Simulation summary

Task: estimate the HSE result for YNiCdSi2 (I-4m2) (remark: without LO-TO splitting).
Answer: highest zone-center phonon 472 cm-1

Task: estimate the r²SCAN result for RaHfO3 (Pm-3m) (remark: without LO-TO splitting).
Answer: highest zone-center phonon 475 cm-1

When unstrained Si (Fd-3m) is measured, the highest zone-centre phonon is 523 cm⁻¹ (298 K, Raman scattering).
Q: What does EDIP (force field) give for open-framework Si (Si24) (Cmcm) (ε_biax = +1% in the (010) plane, all other strains zero) (remark: without LO-TO splitting)?
A: The highest zone-center phonon is 592 cm-1.

Task: estimate the HSE result for TiNbGe4 (F222) (remark: without LO-TO splitting).
Answer: highest zone-center phonon 291 cm-1

Task: estimate the PBEsol+D3(BJ) result for NaAgS (P63/mmc) (remark: doubtful: it relaxed to a cell whose proportions differ from the given one's by over 8%; without LO-TO splitting).
Answer: highest zone-center phonon 247 cm-1

Q: What does GGA-PBEsol give for HfTi2Pt4As4 (I-42m) (remark: without LO-TO splitting)?
A: The highest zone-center phonon is 293 cm-1.

Q: What does HSE give for 2H-BaNiO3 (remark: without LO-TO splitting)?
A: The highest zone-center phonon is 667 cm-1.

Task: estimate the r²SCAN result for CaMnRhP2 (I-4m2) (+0.5% uniaxial strain along [100]) (remark: without LO-TO splitting).
Answer: highest zone-center phonon 391 cm-1

Q: What does PET-MAD-S 1.6+D3(BJ) (machine-learned potential) give for Ga4AlSb5 (R3m) (remark: without LO-TO splitting)?
A: The highest zone-center phonon is 326 cm-1.

Task: estimate the GGA-PBEsol result for Sc3MgO (Pm-3m) (remark: without LO-TO splitting).
Answer: highest zone-center phonon 420 cm-1

Task: estimate the WC result for TiSiC2 (R3m) (remark: without LO-TO splitting).
Answer: highest zone-center phonon 750 cm-1

Task: estimate the HSE result for ScCuSi (P63/mmc) (+0.8% (0001) biaxial strain) (remark: without LO-TO splitting).
Answer: highest zone-center phonon 339 cm-1

Task: estimate the MACE-MPA-0 (machine-learned potential) result for VRu5 (Cmmm) (remark: without LO-TO splitting).
Answer: highest zone-center phonon 210 cm-1

Task: estimate the PET-OMAD-S (machine-learned potential) result for In4AlP4Bi (Imm2) (remark: without LO-TO splitting).
Answer: highest zone-center phonon 390 cm-1

Task: estimate the rev-vdW-DF2 result for Rh3Cu (P4/mmm) (remark: without LO-TO splitting).
Answer: highest zone-center phonon 254 cm-1

Q: What does GGA-PBEsol give for PdZn7 (Fm-3m) (remark: without LO-TO splitting)?
A: The highest zone-center phonon is 217 cm-1.

Q: What does r²SCAN give for CaCu2Sn2 (C2/m) (uniaxial strain ∥ [001]: -1%) (remark: without LO-TO splitting)?
A: The highest zone-center phonon is 221 cm-1.

Q: What does SevenNet-0 (machine-learned potential) give for GdNiAs (P63/mmc) (lattice fixed to that of LaNiAs) (remark: without LO-TO splitting)?
A: The highest zone-center phonon is 211 cm-1.

Task: estimate the HSEsol result for SrRhGeSi2 (I4mm) (remark: without LO-TO splitting).
Answer: highest zone-center phonon 357 cm-1

Task: estimate the r²SCAN result for WSe3 (Pm-3m) (remark: without LO-TO splitting).
Answer: highest zone-center phonon 223 cm-1

Task: estimate the PET-MAD-S 1.6 (machine-learned potential) result for Zr6WPt (I4/mmm) (uniaxial strain ∥ [110]: -1.6%) (remark: without LO-TO splitting).
Answer: highest zone-center phonon 196 cm-1

Task: estimate the r²SCAN result for CaNi4O8 (R-3m) (ε = -1.5% along [0001], all other strain components zero) (remark: without LO-TO splitting).
Answer: highest zone-center phonon 643 cm-1

Task: estimate the GGA-PBEsol result for VNi (P4/mmm) (remark: without LO-TO splitting).
Answer: highest zone-center phonon 283 cm-1

Q: What does r²SCAN give for LaYSc2Au4Al4 (C2/m) (remark: without LO-TO splitting)?
A: The highest zone-center phonon is 336 cm-1.

Q: What does HSE give for ZrCd2 (Fddd) (remark: without LO-TO splitting)?
A: The highest zone-center phonon is 157 cm-1.

Q: What does rev-vdW-DF2 give for HfZrPtSe6 (P3m1) (remark: without LO-TO splitting)?
A: The highest zone-center phonon is 257 cm-1.

Task: estimate the r²SCAN result for InGa5P4As2 (P1) (remark: without LO-TO splitting).
Answer: highest zone-center phonon 377 cm-1

Q: What does GFN1-xTB (tight binding) give for Ru (remark: without LO-TO splitting)?
A: The highest zone-center phonon is 199 cm-1.

Task: estimate the r²SCAN result for YSF (Pnma) (-2% (001) biaxial strain) (remark: without LO-TO splitting).
Answer: highest zone-center phonon 475 cm-1

Q: What does GGA-PBEsol give for CaMgZnAl (F-43m) (at 6 GPa) (remark: without LO-TO splitting)?
A: The highest zone-center phonon is 296 cm-1.

Q: What does rVV10 give for NbWSe4 (Cm) (remark: without LO-TO splitting)?
A: The highest zone-center phonon is 281 cm-1.

Q: What does PET-OMat-S (machine-learned potential) give for WTa5C6 (C222) (remark: without LO-TO splitting)?
A: The highest zone-center phonon is 690 cm-1.